Q: What does r2SCAN+rVV10 give for PtN2S2 (space group C2/m)?
A: The average electron effective mass is 0.75 m₀.